First-principles data

r²SCAN ΔSCF on r²SCAN+rVV10 geometries run on bare W(110) slab, F atom (bonded to 2 W of the surface; one of 2 alike) of reacted CF3 (split into CF (on W) and 2 × F (on W)), adsorbed at a surface density of 0.88 × 10¹⁴ per cm² (remark: not checked against measurements; other products may be lower) finished: core-level F 1s binding-energy shift (relative to F bonded to H in gaseous HF, after adding the adsorbate-free surface's work function) = -4.94 eV, initial-state part of the F 1s shift (relative to F bonded to H in gaseous HF, after adding the adsorbate-free surface's work function) = 0.69 eV, final-state (screening) part of the F 1s shift (relative to F bonded to H in gaseous HF, after adding the adsorbate-free surface's work function) = -5.63 eV
TASK run on a Ge vacancy near the interface of pseudomorphic Ge on Si(001), 0.7 Å into the Ge from interface 1, at a site bonded to 2 Ge + 2 Si (remark: one site in one model; one charge is only metastable; the same calculation in HSE06 missed its lab check) finished: transition level above valence band of Ge (0/-1) = -0.10 eV
HSE06 on r²SCAN geometries run on Ga2O3 in the amorphous phase, Ga atom (bonded to 5 O; to 6 O without the defect; 2.18 Å from the defect) at an O vacancy (charge 0; the missing O was bonded to 4 Ga; nearest metals Ga at 1.2 Å, Ga at 1.7 Å, Ga at 2.2 Å, Ga at 2.5 Å and Ga at 3.5 Å) (remark: such values missed their lab check; a learned potential made the glass) finished: quadrupole coupling C_Q of ⁷¹Ga = -17.6 MHz
r²SCAN on r²SCAN+rVV10 geometries run on amorphous HfO2 with 6.7 OH per nm², C atom (in C6H19AlN3; bonded to 3 H and N; one of 6 alike) of reacted Al(NMe2)3 (turned into C6H19AlN3 (with H from the slab, on Hf and O)), coverage 0.84 per nm² (remark: one small patch, and a learned potential made the glass; other products may be lower) finished: Bader charge of C (ground state) = 0.33 e, Bader charge of C (with the core hole, counting its charge) = -0.79 e, adsorbate's gain of Bader electrons with the core hole (which overstates the charge transfer) = 0.11, range of the initial-state C 1s shifts over the like atoms (highest less lowest) = 0.84 eV